Compound & Symmetry & Case & Method & Remark & Hole effective mass (harmonic mean over directions) [m₀] \\
\hline
high-pressure clinoenstatite (magnesium metasilicate) & C2/c & (100) biaxial strain, ε = +2% & r²SCAN & doubtful & 3.000 \\
SrK6F8 & R-3 & - & GGA-PBEsol & doubtful & 6.995 \\